DFT (r2SCAN) gives a (0 1 0)-oriented surface of RhNiP6 (C2/m) a surface energy γ of 0.99 J/m^2.

DFT (r2SCAN) gives a (3 1 1)-oriented surface of AlRuFeV (F-43m) (no spin) a surface energy γ of 3.45 J/m^2.